DFT results

- amorphous InGaZnO4 of low density (5.24 g/cm³), O atom (bonded to 3 In and 1 Ga; 3.39 Å from the defect) at interstitial H (charge -1; as H on metal; nearest metals Ga at 1.6 Å, Ga at 1.8 Å, Ga at 2.6 Å, Zn at 2.7 Å and Zn at 3.4 Å): LAK on r2SCAN geometries (remark: such values missed their lab check; a learned potential made the glass; usually not the lowest form at this charge) ¹⁷O quadrupole coupling C_Q (eQV_zz/h) 2.08 MHz